First-principles data

| formula | space group | case | theory | B0 [GPa] | experimental value |
|---|---|---|---|---|---|
| HfNbN2 | P-6m2 | - | DFT-PBEsol | 305 | - |
| rutile germanium(IV) oxide | #136 | - | DFT-PBEsol | 230 | bulk modulus = 257.6 GPa (rutile structure, 298 K, adiabatic) |
| PtS | P42/mmc | -2.25% uniaxial strain along [001] | DFT-PBEsol | 156 | - |
| ordered Cs0.25K0.75F | #221 | - | PET-OMAD-S (machine-learned potential) | 28 | - |